Task: estimate the DFT (r2SCAN) result for BaCa3Al8 in R3m.
Answer: C_abs/V of a small sphere in water (400–700 nm) 17 μm²/μm³ and C_abs/V of a small sphere in water (700–1350 nm) 5.1 μm²/μm³

Task: estimate the DFT (r2SCAN) result for YZn2Sn in P4/mmm, #123.
Answer: C_abs/V of a small sphere in water (400–700 nm) 12 μm²/μm³ and C_abs/V of a small sphere in water (700–1350 nm) 3.8 μm²/μm³

Task: estimate the DFT (r2SCAN) result for Y10Ge3Bi3 in P-62m, #189.
Answer: C_abs/V of a small sphere in water (400–700 nm) 14 μm²/μm³ and C_abs/V of a small sphere in water (700–1350 nm) 5.7 μm²/μm³

Task: estimate the DFT (r2SCAN) result for Sc2InGa2 in P4/mbm, #127.
Answer: C_abs/V of a small sphere in water (400–700 nm) 14 μm²/μm³ and C_abs/V of a small sphere in water (700–1350 nm) 6.1 μm²/μm³

Task: estimate the DFT (r2SCAN) result for Pt2Ag3Au4 in C2/m, #12.
Answer: C_abs/V of a small sphere in water (400–700 nm) 21 μm²/μm³ and C_abs/V of a small sphere in water (700–1350 nm) 4.5 μm²/μm³

Task: estimate the DFT (r2SCAN) result for Pd2AuBi in Fm-3m, #225.
Answer: C_abs/V of a small sphere in water (400–700 nm) 15 μm²/μm³ and C_abs/V of a small sphere in water (700–1350 nm) 7.0 μm²/μm³

Q: What does DFT (r2SCAN) give for Ag3Au3In2 in Pmmm, #47?
A: The C_abs/V of a small sphere in water (400–700 nm) is 20 μm²/μm³ and the C_abs/V of a small sphere in water (700–1350 nm) is 2.3 μm²/μm³.

Q: What does r2SCAN+rVV10 give for Ba4Pt2Bi5 in P2/m?
A: The C_abs/V of a small sphere in water (400–700 nm) is 16 μm²/μm³ and the C_abs/V of a small sphere in water (700–1350 nm) is 5.3 μm²/μm³.

Q: What does DFT (r2SCAN) give for PtZn2 in Pnma, #62?
A: The C_abs/V of a small sphere in water (400–700 nm) is 23 μm²/μm³ and the C_abs/V of a small sphere in water (700–1350 nm) is 3.1 μm²/μm³.

Q: What does DFT (r2SCAN) give for ZrPt2 in I4/mmm, #139?
A: The C_abs/V of a small sphere in water (400–700 nm) is 9.4 μm²/μm³ and the C_abs/V of a small sphere in water (700–1350 nm) is 5.2 μm²/μm³.

Task: estimate the DFT (r2SCAN) result for YPt2Zn2 in P21/m, #11.
Answer: C_abs/V of a small sphere in water (400–700 nm) 20 μm²/μm³ and C_abs/V of a small sphere in water (700–1350 nm) 5.6 μm²/μm³

Q: What does r2SCAN+rVV10 give for CaLa3Y3Se8 in R-3m, #166?
A: The C_abs/V of a small sphere in water (400–700 nm) is 9.3 μm²/μm³ and the C_abs/V of a small sphere in water (700–1350 nm) is 29 μm²/μm³.